{"compound": "Hf2IrAl5", "space_group": "C2/m", "method": "hybrid DFT (HSE06)", "calculated band gap [eV]": 0.0}
{"compound": "BiSb3SeTe5", "system": "sheet, uniaxial strain ε_yy = +1%, y in-plane and ⊥ shortest lattice vector", "method": "HSE06@PBE", "calculated band gap [eV]": 1.1}
{"compound": "Mn4N", "space_group": "Pm-3m", "system": "-1.6% uniaxial deformation along [111]", "method": "DFT (PBEsol)", "remark": "doubtful", "calculated band gap [eV]": 0.0}
{"compound": "Rb2SrCaAsP", "space_group": "Pm", "system": "+1.5% uniaxial deformation along [100]", "method": "PBE0", "calculated band gap [eV]": 2.5}
{"compound": "SrTa4O11", "space_group": "P6322", "system": "at 16 GPa", "method": "hybrid DFT (HSE06)", "calculated band gap [eV]": 5.4}
{"compound": "Pb3SeO6", "space_group": "R-3", "method": "hybrid DFT (HSE06)", "calculated band gap [eV]": 2.9}
{"compound": "B2Cl3I3", "space_group": "P-6", "method": "mBEEF", "calculated band gap [eV]": 3.2}
{"compound": "BaCaCdSb2", "space_group": "Cmc21", "system": "+3% strain along [100], no Poisson relaxation", "method": "DFT (PBEsol)", "remark": "doubtful: the gap is so narrow that the bands may be crossed or inverted", "calculated band gap [eV]": 0.0}
{"compound": "Be2Zn3S3Te2", "space_group": "R3m", "system": "+5.4% shear strain between [0001] and [1-100]", "method": "HLE16", "calculated band gap [eV]": 1.7}
{"compound": "InGa6P4Sb3", "space_group": "Cm", "system": "+1.5% uniaxial deformation along [010]", "method": "DFT (r2SCAN)", "calculated band gap [eV]": 0.4}
{"compound": "MnFe6Ge", "space_group": "P-6m2", "method": "DFT (r2SCAN)", "calculated band gap [eV]": 0.0}
{"compound": "In5Br4I", "space_group": "C2/m", "method": "DFT (LDA)", "calculated band gap [eV]": 1.1}
{"compound": "Pt2In3", "space_group": "P-3m1", "method": "DFT (LDA)", "calculated band gap [eV]": 0.0}
{"compound": "B1 YN", "system": "-0.5% biaxial strain parallel to (111)", "experiment": "unstrained YN (Fm-3m): band gap = 1.5 eV", "method": "hybrid DFT (HSE06)", "calculated band gap [eV]": 1.1}
{"compound": "CdPbBiSb", "space_group": "I212121", "method": "DFT (LDA)", "calculated band gap [eV]": 0.0}
{"compound": "Ag3PSe4", "space_group": "Pmn21", "system": "-1.5% biaxial strain parallel to (001)", "method": "hybrid DFT (HSE06)", "remark": "doubtful: this method may have relaxed the cell to another structure than the given one", "calculated band gap [eV]": 1.4}